Simulation summary

At the HSE06 level, Tiᵢ in cubic CaF₂ (remark: a lower state may be missing; less sure for a partly filled d or f shell; the host's gap may be too narrow; this method missed its lab check) shows a (+2/+1) thermodynamic transition level above the valence band edge of 7.84 eV, a (+2/+1) thermodynamic transition level below the conduction band edge of 1.61 eV, a (+1/0) thermodynamic transition level above the valence band edge of 8.94 eV and a (+1/0) thermodynamic transition level below the conduction band edge of 0.50 eV.

According to G₀W₀@r2SCAN + r2SCAN+rVV10 relaxation energies, As_Se in wurtzite CdSe (remark: spin-orbit coupling matters here, and is left out; not converged with the cell's size; not checked against measurements) has a (0/-1) thermodynamic transition level above the valence band edge of 0.72 eV. Measurements on CdSe (P63mc) find a defect level above the valence band of 750 meV, or 0.75 eV (for As, acceptor).

According to HSE06, Znᵢ in monoclinic InAl₇N₈ in Cm, monoclinic (alloy with ordered site occupancies) (remark: a lower state may be missing; the host's gap may be too narrow; this method missed its lab check) has a (+2/0) thermodynamic transition level above the valence band edge of 3.77 eV and a (+2/0) thermodynamic transition level below the conduction band edge of 0.78 eV.

According to HSE06, Siᵢ in monoclinic ScAl₇N₈ in Cm, monoclinic (alloy with ordered site occupancies) (remark: a lower state may be missing; the guest may have taken a host atom's site; a charge may not be stable; the host's gap may be too narrow; this method missed its lab check) has a (+4/+3) thermodynamic transition level above the valence band edge of 2.42 eV, a (+4/+3) thermodynamic transition level below the conduction band edge of 2.95 eV, a (+3/+2) thermodynamic transition level above the valence band edge of 2.62 eV and a (+3/+2) thermodynamic transition level below the conduction band edge of 2.75 eV.

According to r2SCAN+rVV10 + spin-orbit coupling, an adatom of Y on free-standing monolayer 1T-SnS2 (remark: such values missed their lab check) has a (+2/+1) thermodynamic transition level above the valence band edge of -0.09 eV, a (+2/+1) thermodynamic transition level below the conduction band edge of 2.05 eV and a CTL (+2/+1) w.r.t. vacuum of -7.20 eV.

According to r²SCAN, Oᵢ in wurtzite GaN in P6₃mc, hexagonal (global-minimum configuration found for each charge state) (remark: the same atoms are lower as another defect; not checked against measurements) has a (+1/0) thermodynamic transition level above the valence band edge of 0.61 eV, a linear pressure coefficient of ε(+1/0) − E_VBM of -12 meV/GPa and a pressure coefficient of the depth of the (+1/0) charge transition level below the conduction band edge of 48 meV/GPa.

According to HSE06, Os_Mg in rock-salt MgO (global-minimum configuration found for each charge state) (remark: not checked against measurements) has a (+2/+1) thermodynamic transition level above the valence band edge of 2.50 eV, a linear pressure coefficient of ε(+2/+1) − E_VBM of -18 meV/GPa and a pressure coefficient of the depth of the (+2/+1) charge transition level below the conduction band edge of 82 meV/GPa.

At the r2SCAN+rVV10 + spin-orbit coupling level, the in-layer Ti interstitial defect in free-standing ML 2H-MoS₂ (remark: such values missed their lab check) shows a (-1/-2) thermodynamic transition level above the valence band edge of 2.27 eV, a (-1/-2) thermodynamic transition level below the conduction band edge of -0.54 eV and a CTL (-1/-2) w.r.t. vacuum of -3.86 eV.

At the rev-vdW-DF2 level, a vacancy of Pt in free-standing monolayer 1T-PtS2 (remark: such values missed their lab check) shows a (0/-1) thermodynamic transition level above the valence band edge of 1.65 eV, a (0/-1) thermodynamic transition level below the conduction band edge of 0.11 eV and a CTL (0/-1) w.r.t. vacuum of -4.91 eV.

According to r2SCAN with HSE06 band edges, As_O in tetragonal ZrO₂ in P4₂/nmc, tetragonal (remark: the host's gap may be too narrow; this method missed its lab check) has a (+1/-1) thermodynamic transition level above the valence band edge of 3.62 eV and a (+1/-1) thermodynamic transition level below the conduction band edge of 2.09 eV.

According to HSE06 on r2SCAN geometries, Ru_i in a-C:H with 36 at.% H (cell average, taking the minimum-energy configuration from each cell) (remark: not checked against measurements; the glass is a bond-switching model) has a (+1/0) thermodynamic transition level above the valence band edge of 0.96 eV and a (0/-1) thermodynamic transition level above the valence band edge of 2.44 eV.

According to DD-RSH-CAM + a hydrogenic model with r2SCAN's band mass, C on As's site in zinc-blende GaAs in F-43m (remark: spin-orbit coupling matters here, and is left out; this method missed its lab check) has a (0/-1) thermodynamic transition level above the valence band edge of 0.03 eV and a (0/-1) thermodynamic transition level below the conduction band edge of 1.54 eV. In the lab, GaAs (F-43m) shows a defect level above the valence band of 0.027 eV (for C, acceptor).

At the HSE06 level, the V_O–In_Hf pair in monoclinic HfO₂ in P2₁/c, monoclinic (O site in a shell of 3 Hf, mean radius 2.08 Å, charge states 0 and -1 with net moments of 1 μB and 0 μB respectively) (remark: one charge is never the lowest (negative U)) shows a (0/-1) thermodynamic transition level above the valence band edge of 3.28 eV and a (0/-1) thermodynamic transition level below the conduction band edge of 2.44 eV.

At the r2SCAN with HSE06 band edges level, Moᵢ in α-AlF₃ (remark: a lower state may be missing; less sure for a partly filled d or f shell; an unsure finite-size correction; the carriers may be the host's own; a charge may not be stable; the host's gap may be too narrow) shows a (+4/+3) thermodynamic transition level above the valence band edge of 0.87 eV and a (+4/+3) thermodynamic transition level below the conduction band edge of 9.65 eV.

At the G₀W₀@r2SCAN + r2SCAN relaxation energies level, Ru_Al in zinc-blende AlP (remark: less sure for a partly filled d or f shell; not converged with the cell's size; not checked against measurements) shows a (+1/0) thermodynamic transition level above the valence band edge of 1.38 eV.

According to r2SCAN+rVV10 with HSE06 band edges + a hydrogenic model with r2SCAN's band mass, Alᵢ in 2H-WS₂ in P6₃/mmc, hexagonal (remark: a lower state may be missing) has a (+1/0) thermodynamic transition level above the valence band edge of 1.50 eV and a (+1/0) thermodynamic transition level below the conduction band edge of 0.08 eV.

According to HSE06, Cl_C in monoclinic B₄C in Cm, monoclinic (Wyckoff 2a site, 4-fold coordinated by B, mean neighbour distance 1.56 Å) (remark: the host's gap may be too narrow) has a (+3/+2) thermodynamic transition level above the valence band edge of 0.65 eV, a (+3/+2) thermodynamic transition level below the conduction band edge of 3.15 eV, a (+2/+1) thermodynamic transition level above the valence band edge of 1.12 eV, a (+2/+1) thermodynamic transition level below the conduction band edge of 2.68 eV, a (+1/0) thermodynamic transition level above the valence band edge of 2.17 eV and a (+1/0) thermodynamic transition level below the conduction band edge of 1.63 eV.

At the HSE06 level, Ru on Ta's site in B-Ta2O5 in C2/c (remark: less sure for a partly filled d or f shell; the host's gap is unsure) shows a (0/-1) thermodynamic transition level above the valence band edge of 2.35 eV, a (0/-1) thermodynamic transition level below the conduction band edge of 2.41 eV, a (-1/-2) thermodynamic transition level above the valence band edge of 3.06 eV, a (-1/-2) thermodynamic transition level below the conduction band edge of 1.70 eV, a (-2/-3) thermodynamic transition level above the valence band edge of 3.89 eV and a (-2/-3) thermodynamic transition level below the conduction band edge of 0.87 eV.

According to r2SCAN+rVV10, the in-layer H interstitial defect in free-standing ML 2H-MoTe₂ (remark: such values missed their lab check) has a (+1/0) thermodynamic transition level above the valence band edge of 0.72 eV, a (+1/0) thermodynamic transition level below the conduction band edge of 0.46 eV, a CTL (+1/0) w.r.t. vacuum of -4.36 eV, a (0/-1) thermodynamic transition level above the valence band edge of 1.30 eV, a (0/-1) thermodynamic transition level below the conduction band edge of -0.13 eV and a CTL (0/-1) w.r.t. vacuum of -3.77 eV.

According to r2SCAN with HSE06 band edges + a hydrogenic model with r2SCAN's band mass, Zr_In in w-InN (remark: an unsure finite-size correction; less sure for a partly filled d or f shell; this method missed its lab check) has a (+1/0) thermodynamic transition level above the valence band edge of 0.67 eV and a (+1/0) thermodynamic transition level below the conduction band edge of 0.01 eV.

According to HSE06, Bi on Hf's site in HfSiO4 in I41/amd (in its lowest form at each charge) (remark: not checked against measurements) has a (+1/0) thermodynamic transition level above the valence band edge of 1.87 eV, a linear pressure coefficient of ε(+1/0) − E_VBM of 40 meV/GPa and a pressure coefficient of the depth of the (+1/0) charge transition level below the conduction band edge of -16 meV/GPa.

At the HSE06 level, the Co adatom defect in free-standing monolayer MoSe₂ (2H phase) (remark: the defect holds the carrier little better than the perfect sheet does; the carrier is lower when delocalised; such values missed their lab check) shows a (0/-1) thermodynamic transition level above the valence band edge of 2.24 eV, a (0/-1) thermodynamic transition level below the conduction band edge of -0.27 eV and a CTL (0/-1) w.r.t. vacuum of -3.48 eV.

At the r2SCAN with HSE06 band edges level, Ti_C in 4H-SiC (at the 2b Wyckoff position with 4 Si nearest neighbours, average distance 1.88 Å) (remark: less sure for a partly filled d or f shell; a charge may not be stable; an unsure finite-size correction; the host's gap may be too narrow; this method missed its lab check) shows a (+3/+2) thermodynamic transition level above the valence band edge of 0.27 eV and a (+3/+2) thermodynamic transition level below the conduction band edge of 2.87 eV.

According to r2SCAN+rVV10 with HSE06 band edges, Re_Zn in cubic ZnTe in F4̄3m, cubic (remark: spin-orbit coupling matters here, and is left out; less sure for a partly filled d or f shell) has a (+1/0) thermodynamic transition level above the valence band edge of 1.16 eV and a (+1/0) thermodynamic transition level below the conduction band edge of 1.16 eV.

According to HSE06, O on C's site in C in Fd-3m (in its lowest form at each charge) (remark: the spin is unsure) has a (+1/0) thermodynamic transition level above the valence band edge of 2.12 eV, a linear pressure coefficient of ε(+1/0) − E_VBM of 10 meV/GPa and a pressure coefficient of the depth of the (+1/0) charge transition level below the conduction band edge of -4 meV/GPa.

According to HSE06, Si_Hf in monoclinic HfZrO₄ in Pc, monoclinic (ordered alloy, lowest-energy configuration for each charge state) (remark: not checked against measurements) has a (0/-1) thermodynamic transition level above the valence band edge of 4.92 eV, a linear pressure coefficient of ε(0/-1) − E_VBM of -22 meV/GPa and a pressure coefficient of the depth of the (0/-1) charge transition level below the conduction band edge of 33 meV/GPa.

According to DD-RSH-CAM + a hydrogenic model with r2SCAN's band mass, Hᵢ in zinc-blende InSb in F4̄3m, cubic (remark: an unsure finite-size correction; spin-orbit coupling matters here, and is left out; this method missed its lab check) has a (+1/0) thermodynamic transition level above the valence band edge of 0.44 eV and a (+1/0) thermodynamic transition level below the conduction band edge of 0.00 eV.

According to DD-RSH-CAM, O_Sb in cubic GaSb (remark: an unsure finite-size correction; spin-orbit coupling matters here, and is left out; a charge may not be stable; this method missed its lab check) has a (-1/-3) thermodynamic transition level above the valence band edge of 0.96 eV and a (-1/-3) thermodynamic transition level below the conduction band edge of 0.05 eV.

At the HISS level, Cd_Si in α-quartz SiO₂ (M_tot = 0 μ_B at q = 0, M_tot = 1 μ_B at q = -1) (remark: it has rearranged away from the named sites; this method missed its lab check) shows a (0/-1) thermodynamic transition level above the valence band edge of 3.42 eV and a (0/-1) thermodynamic transition level below the conduction band edge of 5.56 eV.

According to DD-RSH-CAM, P_O in rutile GeO₂ in P4₂/mnm, tetragonal (remark: the host's gap may be too wide; this method missed its lab check) has a (+3/0) thermodynamic transition level above the valence band edge of 3.69 eV, a (+3/0) thermodynamic transition level below the conduction band edge of 1.55 eV, a (0/-1) thermodynamic transition level above the valence band edge of 4.50 eV and a (0/-1) thermodynamic transition level below the conduction band edge of 0.74 eV.

According to DD-RSH-CAM, S on O's site in rutile SnO2 in P42/mnm (remark: the host's gap may be too wide) has a (+4/0) thermodynamic transition level above the valence band edge of 2.33 eV and a (+4/0) thermodynamic transition level below the conduction band edge of 1.81 eV.

According to r2SCAN with HSE06 band edges + a polaron self-interaction correction, Au on Zn's site in zinc-blende ZnSe in F-43m (remark: spin-orbit coupling matters here, and is left out; less sure for a partly filled d or f shell; may be too deep; the host's gap may be too narrow; this method missed its lab check) has a (0/-1) thermodynamic transition level above the valence band edge of 1.03 eV and a (0/-1) thermodynamic transition level below the conduction band edge of 1.39 eV. Experimentally, ZnSe (F-43m) has a defect level above the valence band of 550 meV (for Au, acceptor) and a defect level above the valence band of 550 meV (for Au, acceptor, approximate value, unstrained ZnSe).